Relaxed structures from a DFT study of the etch step *AlBr + HBr(g) → *AlBr-Br + H (on 1 Br) (HBr splitting its H-Br bond; once the site has reacted with 1 HBr) on bare amorphous Al2O3

They can include metastable forms, forms that only their symmetry keeps from distorting, and reference structures, such as a clean host or a free molecule. Many lattices were held, and may come from another functional. Learned potentials proposed many of the starting structures, and made any amorphous part.

A slab (36 Al, 2 Br, 8 H and 57 O atoms), relaxed in r2SCAN+rVV10 with the first 52 atoms held:
103
Lattice="10.3634 0 0 -0.0736 10.699 0 0 0 27.5" pbc="T T F"
H 0.559 4.656 6
H 9.607 0.713 6.199
H 5.632 10.403 6.731
O 0.467 5.129 6.829
O 9.748 10.666 6.761
H 9.216 6.821 7.071
O 5.081 10.394 7.52
H 5.85 3.325 7.611
H 1.074 0.032 7.696
O 8.667 6.339 7.703
O 9.895 2.857 7.856
O 7.309 9.059 7.923
O 7.394 1.112 8.008
O 5.21 2.731 8.013
O 2.407 3.369 8.13
Al 9.449 4.684 8.081
Al 1.776 5.05 8.104
O 2.843 6.349 8.106
Al 8.641 10.293 8.097
O 1.708 0.529 8.281
Al 1.059 2.227 8.485
Al 5.694 1.061 8.626
O 7.882 4.029 8.639
O 9.609 8.793 8.656
Al 8.473 2.212 8.85
Al 5.698 9.097 8.78
Al 8.071 7.672 8.858
O 3.776 9.044 9.201
Al 3.864 3.176 9.336
O 0.419 4.942 9.326
O 9.387 0.712 9.424
Al 3.141 7.388 9.432
O 4.031 1.361 9.509
O 6.329 7.542 9.528
Al 2.936 10.63 9.5
O 5.972 10.427 9.972
Al 6.879 4.149 10.114
O 0.801 2.328 10.245
O 5.134 4.168 10.174
Al 10.305 8.272 10.16
O 1.593 7.613 10.329
O 9.011 7.104 10.36
O 7.605 2.534 10.503
O 2.728 4.054 10.619
Al 0.226 0.58 10.739
O 4.096 6.629 10.674
Al 0.954 4.024 10.781
O 1.936 10.629 10.955
O 7.274 5.504 11.122
Al 5.875 6.843 11.183
O 9.971 9.604 11.252
Al 4.009 4.947 11.604
Al 5.89 10.118 11.676
Al 8.964 6.042 11.773
Al 8.097 1.835 11.999
O 10.151 4.611 12.007
Al 1.825 7.171 12.042
O 6.287 8.396 12.138
O 9.779 1.384 12.173
O 7.251 0.372 12.484
O 0.094 7.326 12.468
O 4.401 10.549 12.535
O 2.45 5.629 12.628
O 4.582 3.478 12.681
O 5.203 5.963 12.657
Al 2.527 10.368 12.688
O 2.545 8.524 12.887
Al 10.115 9.003 12.957
O 2.346 1.515 13.201
O 7.586 2.814 13.413
Al 0.602 1.39 13.507
O 8.535 5.835 13.494
O 0.772 10.337 13.532
Al 3.502 2.64 13.818
Al 5.919 3.256 13.832
Al 6.897 8.341 13.805
O 8.538 9.05 13.792
Al 9.903 4.642 13.886
Al 7.782 10.624 14.146
O -0.005 2.878 14.205
Al 4.838 0.043 14.314
Al 2.381 5.393 14.399
Al 5.089 6.071 14.376
O 5.001 1.804 14.501
O 6.258 9.846 14.589
Al 2.639 8.39 14.703
Al 8.726 2.637 14.884
O 3.021 3.899 14.851
O 6.071 4.655 14.899
O 0.704 5.546 14.859
O 3.504 6.739 14.896
O 6.463 7.073 14.869
O 3.38 9.94 14.901
Al 7.664 5.664 15.047
O 8.618 0.983 15.208
O 1.04 8.162 15.281
O 8.691 4.258 15.42
Al 0.23 6.841 15.989
O 8.788 6.787 16.055
H 8.402 7.508 16.581
Br 0.931 6.463 18.155
Br 8.752 9.255 18.221
H 9.811 8.284 18.461

A slab (36 Al, 2 Br, 8 H and 57 O atoms), relaxed in r2SCAN+rVV10 with the first 52 atoms held:
103
Lattice="10.3634 0 0 -0.0736 10.699 0 0 0 27.5" pbc="T T F"
H 0.559 4.656 6
H 9.607 0.713 6.199
H 5.632 10.403 6.731
O 0.467 5.129 6.829
O 9.748 10.666 6.761
H 9.216 6.821 7.071
O 5.081 10.394 7.52
H 5.85 3.325 7.611
H 1.074 0.032 7.696
O 8.667 6.339 7.703
O 9.895 2.857 7.856
O 7.309 9.059 7.923
O 7.394 1.112 8.008
O 5.21 2.731 8.013
O 2.407 3.369 8.13
Al 9.449 4.684 8.081
Al 1.776 5.05 8.104
O 2.843 6.349 8.106
Al 8.641 10.293 8.097
O 1.708 0.529 8.281
Al 1.059 2.227 8.485
Al 5.694 1.061 8.626
O 7.882 4.029 8.639
O 9.609 8.793 8.656
Al 8.473 2.212 8.85
Al 5.698 9.097 8.78
Al 8.071 7.672 8.858
O 3.776 9.044 9.201
Al 3.864 3.176 9.336
O 0.419 4.942 9.326
O 9.387 0.712 9.424
Al 3.141 7.388 9.432
O 4.031 1.361 9.509
O 6.329 7.542 9.528
Al 2.936 10.63 9.5
O 5.972 10.427 9.972
Al 6.879 4.149 10.114
O 0.801 2.328 10.245
O 5.134 4.168 10.174
Al 10.305 8.272 10.16
O 1.593 7.613 10.329
O 9.011 7.104 10.36
O 7.605 2.534 10.503
O 2.728 4.054 10.619
Al 0.226 0.58 10.739
O 4.096 6.629 10.674
Al 0.954 4.024 10.781
O 1.936 10.629 10.955
O 7.274 5.504 11.122
Al 5.875 6.843 11.183
O 9.971 9.604 11.252
Al 4.009 4.947 11.604
Al 8.953 6.035 11.749
Al 5.852 10.134 11.676
Al 8.111 1.866 12.024
O 10.123 4.614 11.972
Al 1.856 7.177 12.055
O 6.242 8.411 12.145
O 9.782 1.362 12.177
O 7.254 0.373 12.418
O 0.121 7.313 12.466
O 2.469 5.618 12.613
O 4.376 10.537 12.59
O 4.567 3.451 12.714
O 5.214 5.95 12.651
Al 2.479 10.355 12.701
Al 10.092 8.969 12.907
O 2.55 8.501 12.98
O 2.272 1.429 13.328
O 7.589 2.723 13.537
O 8.52 5.868 13.459
O 0.765 10.228 13.559
Al 0.453 1.284 13.657
O 8.532 9.001 13.746
Al 3.458 2.593 13.838
Al 9.895 4.654 13.836
Al 6.87 8.37 13.8
Al 5.908 3.218 13.883
Al 7.873 10.633 14.016
O 0.058 2.949 14.173
Al 4.852 0.023 14.371
Al 2.393 5.357 14.379
Al 5.099 6.059 14.37
O 4.972 1.787 14.552
O 6.355 9.929 14.6
O 9.086 0.903 14.841
O 0.709 5.595 14.761
Al 2.674 8.347 14.816
O 2.994 3.862 14.869
O 6.087 4.659 14.902
O 3.522 6.68 14.909
O 6.46 7.094 14.868
Al 8.891 2.64 15.032
Al 7.668 5.687 15.008
O 3.517 9.825 15.07
O 8.727 4.325 15.371
O 1.19 8.084 15.654
Al 0.255 6.722 16.039
O 8.806 6.827 16.051
H 8.424 7.665 16.328
Br 9.595 2.373 17.564
H 10.13 3.784 17.682
Br 0.713 5.616 18.056

A slab (36 Al, 2 Br, 8 H and 57 O atoms), relaxed in r2SCAN+rVV10 with the first 52 atoms held:
103
Lattice="10.3634 0 0 -0.0736 10.699 0 0 0 27.5" pbc="T T F"
H 0.559 4.656 6
H 9.607 0.713 6.199
H 5.632 10.403 6.731
O 0.467 5.129 6.829
O 9.748 10.666 6.761
H 9.216 6.821 7.071
O 5.081 10.394 7.52
H 5.85 3.325 7.611
H 1.074 0.032 7.696
O 8.667 6.339 7.703
O 9.895 2.857 7.856
O 7.309 9.059 7.923
O 7.394 1.112 8.008
O 5.21 2.731 8.013
O 2.407 3.369 8.13
Al 9.449 4.684 8.081
Al 1.776 5.05 8.104
O 2.843 6.349 8.106
Al 8.641 10.293 8.097
O 1.708 0.529 8.281
Al 1.059 2.227 8.485
Al 5.694 1.061 8.626
O 7.882 4.029 8.639
O 9.609 8.793 8.656
Al 8.473 2.212 8.85
Al 5.698 9.097 8.78
Al 8.071 7.672 8.858
O 3.776 9.044 9.201
Al 3.864 3.176 9.336
O 0.419 4.942 9.326
O 9.387 0.712 9.424
Al 3.141 7.388 9.432
O 4.031 1.361 9.509
O 6.329 7.542 9.528
Al 2.936 10.63 9.5
O 5.972 10.427 9.972
Al 6.879 4.149 10.114
O 0.801 2.328 10.245
O 5.134 4.168 10.174
Al 10.305 8.272 10.16
O 1.593 7.613 10.329
O 9.011 7.104 10.36
O 7.605 2.534 10.503
O 2.728 4.054 10.619
Al 0.226 0.58 10.739
O 4.096 6.629 10.674
Al 0.954 4.024 10.781
O 1.936 10.629 10.955
O 7.274 5.504 11.122
Al 5.875 6.843 11.183
O 9.971 9.604 11.252
Al 4.009 4.947 11.604
Al 5.885 10.118 11.674
Al 8.962 6.042 11.774
Al 8.098 1.835 11.998
O 10.146 4.607 12.002
Al 1.819 7.17 12.044
O 6.289 8.398 12.132
O 9.778 1.38 12.173
O 7.245 0.375 12.481
O 0.087 7.329 12.472
O 4.396 10.541 12.534
O 2.446 5.624 12.612
O 4.585 3.474 12.675
O 5.2 5.969 12.669
Al 2.522 10.361 12.695
O 2.52 8.521 12.904
Al 10.103 9.007 12.949
O 2.344 1.507 13.204
O 7.592 2.811 13.416
Al 0.6 1.385 13.509
O 8.536 5.832 13.497
O 0.76 10.331 13.545
Al 3.504 2.636 13.812
Al 5.921 3.256 13.827
Al 6.893 8.34 13.796
O 8.534 9.053 13.797
Al 9.903 4.636 13.877
Al 7.772 10.629 14.141
O -0.007 2.873 14.206
Al 4.832 0.041 14.314
Al 2.387 5.389 14.382
Al 5.097 6.072 14.401
O 5.003 1.802 14.496
O 6.253 9.843 14.584
Al 2.63 8.387 14.723
O 3.021 3.895 14.842
O 0.707 5.554 14.822
Al 8.726 2.636 14.89
O 6.087 4.65 14.891
O 3.497 6.74 14.876
O 6.488 7.074 14.871
O 3.369 9.944 14.896
Al 7.671 5.657 15.052
O 8.612 0.98 15.211
O 8.705 4.259 15.426
O 1.061 8.152 15.378
Al 0.268 6.79 16.024
O 8.815 6.775 16.1
H 8.397 7.54 16.509
H 3.431 6.215 17.901
Br 4.877 6.257 17.988
Br 1.062 6.152 18.088

A slab (36 Al, 2 Br, 8 H and 57 O atoms), relaxed in r2SCAN+rVV10 with the first 52 atoms held:
103
Lattice="10.3634 0 0 -0.0736 10.699 0 0 0 27.5" pbc="T T F"
H 0.559 4.656 6
H 9.607 0.713 6.199
H 5.632 10.403 6.731
O 0.467 5.129 6.829
O 9.748 10.666 6.761
H 9.216 6.821 7.071
O 5.081 10.394 7.52
H 5.85 3.325 7.611
H 1.074 0.032 7.696
O 8.667 6.339 7.703
O 9.895 2.857 7.856
O 7.309 9.059 7.923
O 7.394 1.112 8.008
O 5.21 2.731 8.013
O 2.407 3.369 8.13
Al 9.449 4.684 8.081
Al 1.776 5.05 8.104
O 2.843 6.349 8.106
Al 8.641 10.293 8.097
O 1.708 0.529 8.281
Al 1.059 2.227 8.485
Al 5.694 1.061 8.626
O 7.882 4.029 8.639
O 9.609 8.793 8.656
Al 8.473 2.212 8.85
Al 5.698 9.097 8.78
Al 8.071 7.672 8.858
O 3.776 9.044 9.201
Al 3.864 3.176 9.336
O 0.419 4.942 9.326
O 9.387 0.712 9.424
Al 3.141 7.388 9.432
O 4.031 1.361 9.509
O 6.329 7.542 9.528
Al 2.936 10.63 9.5
O 5.972 10.427 9.972
Al 6.879 4.149 10.114
O 0.801 2.328 10.245
O 5.134 4.168 10.174
Al 10.305 8.272 10.16
O 1.593 7.613 10.329
O 9.011 7.104 10.36
O 7.605 2.534 10.503
O 2.728 4.054 10.619
Al 0.226 0.58 10.739
O 4.096 6.629 10.674
Al 0.954 4.024 10.781
O 1.936 10.629 10.955
O 7.274 5.504 11.122
Al 5.875 6.843 11.183
O 9.971 9.604 11.252
Al 4.009 4.947 11.604
Al 5.885 10.119 11.674
Al 8.962 6.042 11.774
Al 8.098 1.835 11.998
O 10.145 4.608 12.002
Al 1.819 7.17 12.044
O 6.289 8.398 12.132
O 9.778 1.38 12.173
O 7.246 0.375 12.48
O 0.087 7.329 12.471
O 4.396 10.541 12.534
O 2.447 5.624 12.613
O 4.584 3.475 12.676
O 5.201 5.97 12.67
Al 2.523 10.361 12.695
O 2.521 8.52 12.904
Al 10.103 9.007 12.949
O 2.345 1.507 13.203
O 7.591 2.811 13.416
Al 0.601 1.385 13.508
O 8.536 5.833 13.496
O 0.761 10.331 13.544
Al 3.504 2.636 13.813
Al 5.921 3.256 13.827
Al 6.893 8.34 13.796
O 8.533 9.053 13.796
Al 9.902 4.636 13.877
Al 7.772 10.63 14.141
O -0.006 2.873 14.204
Al 4.832 0.041 14.313
Al 2.387 5.388 14.382
Al 5.097 6.073 14.401
O 5.003 1.802 14.496
O 6.253 9.844 14.584
Al 2.631 8.387 14.724
O 3.02 3.895 14.843
O 0.707 5.555 14.82
Al 8.728 2.635 14.889
O 6.087 4.651 14.89
O 3.498 6.74 14.879
O 6.488 7.075 14.873
O 3.369 9.944 14.895
Al 7.671 5.658 15.051
O 8.614 0.979 15.21
O 8.706 4.259 15.423
O 1.061 8.153 15.377
Al 0.268 6.791 16.023
O 8.815 6.775 16.099
H 8.397 7.539 16.509
H 3.442 6.177 17.905
Br 4.887 6.204 18.002
Br 1.064 6.15 18.085

A slab (36 Al, 2 Br, 8 H and 57 O atoms), relaxed in r2SCAN+rVV10 with the first 52 atoms held:
103
Lattice="10.3634 0 0 -0.0736 10.699 0 0 0 27.5" pbc="T T F"
H 0.559 4.656 6
H 9.607 0.713 6.199
H 5.632 10.403 6.731
O 0.467 5.129 6.829
O 9.748 10.666 6.761
H 9.216 6.821 7.071
O 5.081 10.394 7.52
H 5.85 3.325 7.611
H 1.074 0.032 7.696
O 8.667 6.339 7.703
O 9.895 2.857 7.856
O 7.309 9.059 7.923
O 7.394 1.112 8.008
O 5.21 2.731 8.013
O 2.407 3.369 8.13
Al 9.449 4.684 8.081
Al 1.776 5.05 8.104
O 2.843 6.349 8.106
Al 8.641 10.293 8.097
O 1.708 0.529 8.281
Al 1.059 2.227 8.485
Al 5.694 1.061 8.626
O 7.882 4.029 8.639
O 9.609 8.793 8.656
Al 8.473 2.212 8.85
Al 5.698 9.097 8.78
Al 8.071 7.672 8.858
O 3.776 9.044 9.201
Al 3.864 3.176 9.336
O 0.419 4.942 9.326
O 9.387 0.712 9.424
Al 3.141 7.388 9.432
O 4.031 1.361 9.509
O 6.329 7.542 9.528
Al 2.936 10.63 9.5
O 5.972 10.427 9.972
Al 6.879 4.149 10.114
O 0.801 2.328 10.245
O 5.134 4.168 10.174
Al 10.305 8.272 10.16
O 1.593 7.613 10.329
O 9.011 7.104 10.36
O 7.605 2.534 10.503
O 2.728 4.054 10.619
Al 0.226 0.58 10.739
O 4.096 6.629 10.674
Al 0.954 4.024 10.781
O 1.936 10.629 10.955
O 7.274 5.504 11.122
Al 5.875 6.843 11.183
O 9.971 9.604 11.252
Al 4.009 4.947 11.604
Al 5.885 10.125 11.678
Al 8.959 6.052 11.773
Al 8.094 1.836 12.004
O 10.136 4.605 11.996
Al 1.819 7.176 12.041
O 6.283 8.399 12.133
O 9.776 1.381 12.168
O 7.241 0.38 12.495
O 0.088 7.318 12.464
O 4.393 10.55 12.537
O 2.438 5.634 12.633
O 4.585 3.477 12.679
O 5.202 5.96 12.658
Al 2.522 10.367 12.694
O 2.532 8.524 12.891
Al 10.109 8.996 12.96
O 2.339 1.523 13.214
O 7.594 2.835 13.413
Al 0.593 1.382 13.506
O 8.535 5.843 13.497
O 0.765 10.332 13.536
Al 3.507 2.644 13.824
Al 5.922 3.264 13.837
Al 9.858 4.607 13.842
Al 6.89 8.347 13.798
O 8.531 9.057 13.791
O 10.334 2.856 14.206
Al 7.766 10.625 14.165
Al 4.826 0.043 14.319
Al 2.431 5.414 14.399
Al 5.112 6.068 14.38
O 5.003 1.805 14.502
O 6.241 9.839 14.586
Al 2.625 8.382 14.708
O 0.729 5.415 14.835
Al 8.709 2.64 14.907
O 3.077 3.924 14.859
O 6.1 4.661 14.906
O 3.53 6.758 14.89
O 6.471 7.081 14.866
O 3.359 9.941 14.895
Al 7.698 5.691 15.072
O 8.569 0.997 15.229
O 1.026 8.094 15.255
O 8.72 4.274 15.423
H 0.624 5.199 15.794
O 8.694 6.868 16.15
Al -0.025 7.646 16.532
H 8.096 7.495 16.587
Br 9.509 9.443 17.696
Br 1.017 6.045 17.87

A slab (36 Al, 2 Br, 8 H and 57 O atoms), relaxed in r2SCAN+rVV10 with the first 52 atoms held:
103
Lattice="10.3634 0 0 -0.0736 10.699 0 0 0 27.5" pbc="T T F"
H 0.559 4.656 6
H 9.607 0.713 6.199
H 5.632 10.403 6.731
O 0.467 5.129 6.829
O 9.748 10.666 6.761
H 9.216 6.821 7.071
O 5.081 10.394 7.52
H 5.85 3.325 7.611
H 1.074 0.032 7.696
O 8.667 6.339 7.703
O 9.895 2.857 7.856
O 7.309 9.059 7.923
O 7.394 1.112 8.008
O 5.21 2.731 8.013
O 2.407 3.369 8.13
Al 9.449 4.684 8.081
Al 1.776 5.05 8.104
O 2.843 6.349 8.106
Al 8.641 10.293 8.097
O 1.708 0.529 8.281
Al 1.059 2.227 8.485
Al 5.694 1.061 8.626
O 7.882 4.029 8.639
O 9.609 8.793 8.656
Al 8.473 2.212 8.85
Al 5.698 9.097 8.78
Al 8.071 7.672 8.858
O 3.776 9.044 9.201
Al 3.864 3.176 9.336
O 0.419 4.942 9.326
O 9.387 0.712 9.424
Al 3.141 7.388 9.432
O 4.031 1.361 9.509
O 6.329 7.542 9.528
Al 2.936 10.63 9.5
O 5.972 10.427 9.972
Al 6.879 4.149 10.114
O 0.801 2.328 10.245
O 5.134 4.168 10.174
Al 10.305 8.272 10.16
O 1.593 7.613 10.329
O 9.011 7.104 10.36
O 7.605 2.534 10.503
O 2.728 4.054 10.619
Al 0.226 0.58 10.739
O 4.096 6.629 10.674
Al 0.954 4.024 10.781
O 1.936 10.629 10.955
O 7.274 5.504 11.122
Al 5.875 6.843 11.183
O 9.971 9.604 11.252
Al 4.009 4.947 11.604
Al 5.867 10.122 11.679
Al 8.958 6.052 11.764
Al 8.097 1.818 11.987
O 10.142 4.638 11.975
Al 1.848 7.175 12.039
O 9.775 1.378 12.162
O 6.258 8.4 12.153
O 7.266 0.346 12.454
O 0.113 7.294 12.456
O 2.449 5.627 12.642
O 4.389 10.559 12.567
O 4.55 3.462 12.693
O 5.205 5.949 12.655
Al 2.497 10.386 12.691
O 2.553 8.527 12.899
Al 10.137 8.96 12.949
O 2.28 1.488 13.299
O 7.554 2.78 13.423
O 8.554 5.845 13.504
O 0.775 10.29 13.521
Al 0.48 1.325 13.611
Al 3.468 2.621 13.846
Al 9.924 4.679 13.823
Al 6.887 8.364 13.816
O 8.554 8.992 13.772
Al 5.888 3.253 13.851
O 0.027 2.966 14.122
Al 7.871 10.6 14.082
Al 4.848 0.035 14.35
Al 2.458 5.401 14.407
Al 5.121 6.081 14.377
O 4.986 1.801 14.529
O 6.327 9.908 14.599
Al 2.627 8.381 14.718
Al 8.773 2.665 14.799
O 9.014 0.968 14.865
O 3.079 3.911 14.89
O 6.094 4.663 14.898
O 0.765 5.474 14.859
O 3.536 6.753 14.898
O 6.492 7.079 14.86
O 3.439 9.881 14.98
Al 7.692 5.677 15.062
O 0.997 8.143 15.229
O 8.696 4.239 15.442
H 0.631 5.321 15.82
O 8.771 6.688 16.234
Al 10.241 7.812 16.48
H 8.934 6.091 16.984
Br 9.334 9.647 17.481
Br 0.94 6.322 17.974

A slab (36 Al, 2 Br, 8 H and 57 O atoms), relaxed in r2SCAN+rVV10 with the first 52 atoms held:
103
Lattice="10.3634 0 0 -0.0736 10.699 0 0 0 27.5" pbc="T T F"
H 0.559 4.656 6
H 9.607 0.713 6.199
H 5.632 10.403 6.731
O 0.467 5.129 6.829
O 9.748 10.666 6.761
H 9.216 6.821 7.071
O 5.081 10.394 7.52
H 5.85 3.325 7.611
H 1.074 0.032 7.696
O 8.667 6.339 7.703
O 9.895 2.857 7.856
O 7.309 9.059 7.923
O 7.394 1.112 8.008
O 5.21 2.731 8.013
O 2.407 3.369 8.13
Al 9.449 4.684 8.081
Al 1.776 5.05 8.104
O 2.843 6.349 8.106
Al 8.641 10.293 8.097
O 1.708 0.529 8.281
Al 1.059 2.227 8.485
Al 5.694 1.061 8.626
O 7.882 4.029 8.639
O 9.609 8.793 8.656
Al 8.473 2.212 8.85
Al 5.698 9.097 8.78
Al 8.071 7.672 8.858
O 3.776 9.044 9.201
Al 3.864 3.176 9.336
O 0.419 4.942 9.326
O 9.387 0.712 9.424
Al 3.141 7.388 9.432
O 4.031 1.361 9.509
O 6.329 7.542 9.528
Al 2.936 10.63 9.5
O 5.972 10.427 9.972
Al 6.879 4.149 10.114
O 0.801 2.328 10.245
O 5.134 4.168 10.174
Al 10.305 8.272 10.16
O 1.593 7.613 10.329
O 9.011 7.104 10.36
O 7.605 2.534 10.503
O 2.728 4.054 10.619
Al 0.226 0.58 10.739
O 4.096 6.629 10.674
Al 0.954 4.024 10.781
O 1.936 10.629 10.955
O 7.274 5.504 11.122
Al 5.875 6.843 11.183
O 9.971 9.604 11.252
Al 4.009 4.947 11.604
Al 8.936 6.025 11.735
Al 5.846 10.14 11.67
Al 8.041 1.693 12.006
O 10.192 4.709 11.959
Al 1.853 7.195 12.061
O 9.772 1.336 12.175
O 6.262 8.41 12.161
O 7.16 0.31 12.434
O 0.144 7.385 12.511
O 2.487 5.645 12.642
O 5.218 5.944 12.633
O 4.375 10.521 12.633
O 4.537 3.476 12.725
Al 2.503 10.387 12.691
Al 10.063 9.04 12.914
O 2.605 8.512 12.976
O 2.279 1.44 13.327
O 7.569 2.769 13.424
O 8.596 5.874 13.47
Al 0.454 1.314 13.635
O 0.797 10.237 13.601
Al 5.911 3.249 13.847
Al 10.017 4.761 13.819
Al 6.951 8.536 13.782
Al 3.466 2.593 13.861
O 0.091 3.034 14.038
O 8.654 9.017 13.985
Al 5.206 6.122 14.335
Al 4.982 0.059 14.383
Al 2.471 5.356 14.396
O 4.994 1.825 14.558
Al 8.831 2.726 14.712
Al 2.887 8.349 14.733
O 0.803 5.708 14.821
O 6.561 7.157 14.786
O 6.467 9.982 14.79
O 9.212 1.046 14.922
O 2.969 3.84 14.906
O 6.14 4.697 14.873
O 3.6 6.693 14.916
Al 7.737 5.705 15.012
O 3.65 9.82 15.119
Al 8.199 10.312 15.144
O 8.778 4.3 15.386
O 1.284 8.171 15.66
O 8.872 6.769 16.109
H 1.041 9.018 16.062
Al 0.296 6.696 16.177
H 8.492 7.559 16.537
Br 8.655 9.701 17.331
Br 1.057 6.12 18.212
